Simulation summary

Crystal  Space group  System  Method  Remark  Result
monoclinic CaCuPt2O6  C2/m  -  Boltzmann equation in r2SCAN+U  -  coherence fraction κ_C/κ_L at 300 K (r2SCAN+U, BTE) 2.00 %; average phonon linewidth-to-frequency ratio at 300 K from the Boltzmann transport equation with r2SCAN+U 1.50 %
cubic LiMgSn  F-43m  -  r²SCAN  -  lowest plasma energy E_p over electric-field directions 5.70 eV; intermediate principal plasma energy normalized to the largest 1; integrated solar absorptance A_sol of an optically flat surface 37 %; luminous transmittance in daylight (10 nm film) 79 %; −ε_1/ε_2 at 633 nm 0.38; reflectance at 633 nm 29 %
rock-salt lutetium monobismuthide  -  -  r2SCAN+rVV10  -  E_f -0.9 eV per atom
orthorhombic hafnium tungstate (HfW2O8)  Cmmm  -  r2SCAN+rVV10  -  E_f -2.4 eV per atom
Rb2ZrAs2  P-4m2  -  r2SCAN+rVV10  -  lowest optical phonon frequency ω_opt(Γ) 64 1/cm; max. Gamma-point phonon frequency (incl. LO/TO splitting) 262 1/cm
tetragonal Sn2Ge  P43212  -  r²SCAN  -  net magnetization 0.0 μB per atom
rhombohedral aluminum trihydride (AlH3)  R-3c  -  r2SCAN with the gap of HSE06, with independent particles  -  n_max at 450 nm 2.09
Co2AlRh3S8  R3m  -  r2SCAN+rVV10  the magnetic order is undecided  largest atom-resolved magnetic moment 1.79 μB; μ_0M_s 0.00 T; lowest energy among non-FM spin configurations, referenced to FM -4 meV per magnetic atom
monoclinic Ca6SiBi2  P21/c  -  r²SCAN  -  shear modulus 13 GPa; tensile modulus 34 GPa
orthorhombic SrFe2S3  Pmc21  -  r²SCAN  -  volume 21 A^3/atom
tetragonal HgCdSn2P4  I-4  temperature: 300, mass of: Hg, mass: 112.4  Boltzmann equation in r2SCAN+rVV10, with Hg's mass set to 112.4  -  relative coherence contribution to the lattice thermal conductivity at 300 K (BTE, r2SCAN, one element's mass changed) 1.06 %; 4-phonon to total scattering rate ratio τ_4ph⁻¹/τ_tot⁻¹ for heat-carrying modes with one element's mass rescaled (phonon BTE, r2SCAN, 300 K) 24.7 %; κ-weighted median phonon MFP at 300 K with mass substitution on one element (Boltzmann transport, r2SCAN meta-GGA) 161.8 nm; r2SCAN phonon thermal conductivity in the a direction at 300 K from Boltzmann transport theory with one element's mass artificially altered 6.79 W/m-K; κ_L along b at 300 K (r2SCAN, phonon BTE, modified mass for one element) 6.79 W/m-K; phonon thermal conductivity in the c direction at 300 K from the BTE with r2SCAN force constants and one element assigned a different mass 6.73 W/m-K
Tl2InAlTe4  P4/nbm  -  r2SCAN+rVV10  -  net magnetization 0.0 μB per atom
tetragonal CuScTe2  I-42d  -  HSE06+D3  -  calculated energy band gap 1.8 eV
rhombohedral GaAlTe2  R3m  -  HSE06+D3  -  volume 29 A^3/atom
Lu3Ga2Al3O12 garnet  -  -  r2SCANh  -  static ε_r 12
tetragonal Hf2TiGeO8  I-4  -  r²SCAN  -  net magnetization 0.0 μB per atom